InGaAlAs$_3$ (P3m1, No. 156), (11$\bar{2}$0)-oriented surface, film thickness 8.2 Å / hybrid DFT (HSE06) / electron affinity: 3.8 eV
BeCd$_3$S$_4$ (I$\bar{4}$2m, No. 121), (100)-oriented surface, film thickness 8.4 Å / hybrid DFT (HSE06) / electron affinity: 5.1 eV
Ba5Bi2O2 (C2/m), (110) surface, 10.3 Å film / hybrid DFT (HSE06) / electron affinity: 2.6 eV
NbW2AlN4 (P3m1), (11-20) surface, 4.5 Å film / r2SCAN+SOC / electron affinity: 3.3 eV